Calculated properties

[r²SCAN+rVV10//rev-vdW-DF2] reaction Ir(MeCp)(chd)* + O* → Ir(cyclo[C(CH2)CHCHCHCH])(chd)* + OH* on Ir(111) precovered with 7.4 O per nm², 1.61 nm² cell, chd: 1,3-cyclohexadiene (remark: the same calculation in rev-vdW-DF2 missed its lab check on clean surfaces' barriers; an adsorbed state may be short-lived): transition-state energy relative to the separately adsorbed reactants = 1.29 eV
[rev-vdW-DF2] the reaction NH3* + Cl* → NH2* + HCl* on Rh(111) precovered with 6.0 Cl per nm², 1.01 nm² cell (remark: this method missed its lab check on clean surfaces' barriers): transition-state energy relative to the separately adsorbed reactants = 2.00 eV, activation barrier for the back reaction starting from separately adsorbed products = 0.60 eV
[optB88-vdW//rev-vdW-DF2] surface step CH3C(CH2)CH2* + O* → CH3C(CH)CH2* + OH* on the (110) face of molybdenum (remark: the same calculation in rev-vdW-DF2 missed its lab check): transition-state energy relative to the separately adsorbed reactants = 1.43 eV
[rev-vdW-DF2] reaction of adsorbed cyclo[C(C(C)(CH3))CHCHC(CH2)CHCH] with adsorbed O to adsorbed cyclo[C(C(C)(CH3))CHCHC(CH)CHCH] and OH on Ru(10-11) (remark: this method missed its lab check): transition-state energy relative to the separately adsorbed reactants = 1.33 eV
[optB88-vdW//rev-vdW-DF2] HCl* + O* → OH* + Cl* step on the Si-terminated (112) facet of tetragonal MoSi2 (remark: the same calculation in rev-vdW-DF2 missed its lab check; the surface itself rearranges; the top lies below the separated reactants or products): transition-state energy relative to the separately adsorbed reactants = -0.01 eV
[optB88-vdW//rev-vdW-DF2] reaction TiCpCl2* + AlH3Cl* → TiHCpCl2* + AlH2Cl* on Al-terminated Al3Ti(110) (remark: the same calculation in rev-vdW-DF2 missed its lab check; only an estimate, as no saddle converged): transition-state energy relative to the separately adsorbed reactants = 0.34 eV
[r²SCAN+rVV10//rev-vdW-DF2] reaction Ti(CH3CH(CH2)CH3)I3* + H* → TiI3* + CH3CH(CH3)CH3* on Al-terminated γ-TiAl(110) (remark: the same calculation in rev-vdW-DF2 missed its lab check; the energy of spin polarization is rev-vdW-DF2's; a lower path, on which other bonds change too, may exist; the slab's lower magnetic state isn't used): transition-state energy relative to the separately adsorbed reactants = 1.64 eV
[RPBE//rev-vdW-DF2] conversion of adsorbed NH2 and adsorbed oxygen into adsorbed NH and adsorbed OH on Co/Si-terminated CoSi(100): transition-state energy relative to the separately adsorbed reactants = 1.13 eV